Q: What does r²SCAN+rVV10 give for Rh/m-HfO₂(1̄11) (single adatom, clean surface)?
A: The shortest distance to an O atom at the transition state of the lowest-barrier hop is 2.11 angstrom, the z_TS − z_top(clean) for the lowest-barrier hop is 0.79 angstrom, the q_Bader at the saddle point of the easiest hop is 0.13 e and the absolute Hirshfeld spin moment of the adatom at the saddle point of the easiest hop is 0.96 μ_B.

Q: What does r²SCAN+rVV10 give for a single Si adatom on uncoated MgO(100)?
A: The shortest distance to an O atom at the transition state of the lowest-barrier hop is 2.13 angstrom, the z_TS − z_top(clean) for the lowest-barrier hop is 1.71 angstrom, the q_Bader at the saddle point of the easiest hop is -0.09 e and the absolute Hirshfeld spin moment of the adatom at the saddle point of the easiest hop is 0.00 μ_B.